Simulation summary

According to LDA, the (100) surface plane of PuOs2Si2 in I4/mmm (4.1 Å slab) has a WF of 4.63 eV.
According to HSE12s, the (110) surface plane of BaZnIn4 in Cmcm (4.5 Å slab) has a WF of 3.36 eV.
According to HSEsol, the (100) surface plane of Ti2In3 in P4/m (10.1 Å slab) has a WF of 4.21 eV.
At the SCAN+rVV10 level, the (111) surface of Y3Al in Pm-3m (10.9 Å film) shows a WF of 3.57 eV.
At the PBEsol level, a (001) slab of Mg4PdBi (roughly 10 angstroms thick, using the ordered phase's crystallographic axes, outermost magnesium atoms replaced by cadmium) shows a WF of 3.92 eV.
According to BEEF-vdW, the (101) surface plane of MoNi4 in I4/m (8.9 Å slab) has a WF of 4.94 eV.
At the HSE06 level, the (100) surface plane of Hf6FeNi in I4/mmm (8.9 Å slab) shows a WF of 3.82 eV.
At the optB88-vdW level, the (100) surface of Ni6SnTe2 in I4mm (5.6 Å film) shows a WF of 4.76 eV.